Calculated properties

Task: estimate the G₀W₀@r2SCAN + r2SCAN relaxation energies result for a Si_i center in ordered ZnSe0.25S0.75 in P-43m, #215 (ordered alloy) (remark: a lower state may be missing; an unsure finite-size correction; the host's gap may be too narrow; the guest may have taken a host atom's site; not converged with the cell's size; not checked against measurements).
Answer: transition level above valence band (+4/+2) 1.16 eV